Task: estimate the DFT (PBEsol) result for SnSi3O8 [Immm] (-1% biaxial strain in the (001) plane).
Answer: electron effective mass m* 0.35 m₀

Q: What does vdW-DF2 give for the scandium indium aluminum oxide ScIn2AlO6 [R3]?
A: The electron effective mass m* is 0.35 m₀.

Q: What does AM05 give for the yttrium indium nitride YInN2 [P4/nmm]?
A: The electron effective mass m* is 0.26 m₀.

Q: What does DFT (PBEsol) give for the strontium zirconium tin oxide Sr2ZrSnO6 [P4/m]?
A: The electron effective mass m* is 0.45 m₀.

Task: estimate the AM05 result for ScAlO3 [R-3c] (at 20 GPa) (remark: doubtful: the differences between the cells may be largely numerical noise or rounding).
Answer: electron effective mass m* 2.00 m₀

Task: estimate the DFT (PBE) result for NaMg2Ta3O10 [P4/mmm].
Answer: electron effective mass m* 0.55 m₀

Q: What does DFT (PBE) give for KLaTi2O6 [Amm2]?
A: The electron effective mass m* is 0.99 m₀.

Q: What does GFN1-xTB (tight binding) give for TiS2 [I-42d] (at 0.5 GPa) (remark: doubtful: it relaxed to a cell whose proportions differ from the given one's by over 8%)?
A: The electron effective mass m* is 2.59 m₀.
In the lab, TiS2 (C6 (CdI2 type), P-3m1) shows an electron mass of 1.5 m_e (9e+20 carriers per cm³, 298 K, n-type, slightly Ti-rich).

Q: What does GLLB-SC give for soda ash [C2/m] (+3% biaxial strain parallel to (010), zero out-of-plane strain)?
A: The electron effective mass m* is 0.67 m₀.

Q: What does DFT (PBE) give for the tantalum niobium oxide TaNbO5 [Pm] (remark: doubtful)?
A: The electron effective mass m* is 0.55 m₀.

Task: estimate the LAK result for lanthanum tantalate [P-4m2].
Answer: electron effective mass m* 0.91 m₀

Q: What does WC give for the indium scandium oxide InScO3 [P3m1]?
A: The electron effective mass m* is 0.35 m₀.

Q: What does DFT (PBE) give for Br2HNaZn [Pmmm] (pressurized to 10 GPa)?
A: The electron effective mass m* is 0.60 m₀.

Task: estimate the RPBE result for a two-dimensional crystal of Ga2In2SSe3 (biaxial strain ε∥ = +1.5%).
Answer: electron effective mass m* 0.21 m₀

Task: estimate the DFT (PBE) result for BrMoTe [F-43m].
Answer: electron effective mass m* 0.87 m₀

Q: What does r2SCAN meta-GGA give for α-copper(I) tetrachloroaluminate ([001]–[110] shear strain: +1.5%)?
A: The electron effective mass m* is 0.41 m₀.

Q: What does LAK give for cubic perovskite lead metastannate [Pm-3m]?
A: The electron effective mass m* is 0.28 m₀.

Task: estimate the DFT (PBEsol) result for InGaZnO4 [R3m].
Answer: electron effective mass m* 0.19 m₀
Experimentally, InGaZnO4 (amorphous) has an electron mass of 0.34 m_e.

Task: estimate the GLLB-SC result for GeO8Si2Zr [C2/m] (ε_biax = +0.8% in the (001) plane).
Answer: electron effective mass m* 0.47 m₀

Q: What does DFT-LDA give for PbCl2-type strontium fluoride?
A: The electron effective mass m* is 0.47 m₀.

Q: What does r2SCAN+D3(BJ) give for GeMg2O6Sn [Cc]?
A: The electron effective mass m* is 0.39 m₀.

Q: What does DFT-LDA give for GeO6Si2 [C222] (uniaxial [001] strain of +1%, laterally clamped)?
A: The electron effective mass m* is 0.54 m₀.

Task: estimate the DFT-LDA result for SnSi5 [Imm2] (remark: doubtful: the gap is so narrow that the bands may be inverted).
Answer: electron effective mass m* 0.26 m₀

Q: What does DFT (PBEsol) give for Sr3HfTiO7 [I4mm] (+2% biaxial strain in the (110) plane, other dimensions held)?
A: The electron effective mass m* is 0.67 m₀.

Q: What does DFT (PBE) give for the lanthanum bismuth aluminum oxide LaBiAl2O6 [R32] (ε_biax = +0.75% in the (0001) plane)?
A: The electron effective mass m* is 0.33 m₀.

Q: What does DFT (PBE) give for the cadmium tin magnesium oxide Cd2SnMgO4 [Pmm2]?
A: The electron effective mass m* is 0.63 m₀.

Q: What does PBE+D3(BJ) give for Bi2SSb2Se3Te2 [R3m]?
A: The electron effective mass m* is 0.13 m₀.

Q: What does AM05 give for Sn3Ge2SiN8 [Pm]?
A: The electron effective mass m* is 0.20 m₀.

Task: estimate the DFT-LDA result for WMoS2Se2 [Pm] (-1.5% biaxial strain in the (001) plane) (remark: doubtful).
Answer: electron effective mass m* 0.52 m₀

Task: estimate the rSCAN result for the barium lead hafnium oxide BaPbHf2O6 [Amm2].
Answer: electron effective mass m* 0.91 m₀

Task: estimate the r2SCAN meta-GGA result for Hf3N4O6Ti3 [Cm] (ε_biax = +1.2% in the (001) plane).
Answer: electron effective mass m* 1.25 m₀

Task: estimate the DFT (PBEsol) result for the strontium hafnium titanium oxide Sr2HfTiO6 [Amm2] (-2.4% biaxial strain parallel to (010), zero out-of-plane strain).
Answer: electron effective mass m* 1.18 m₀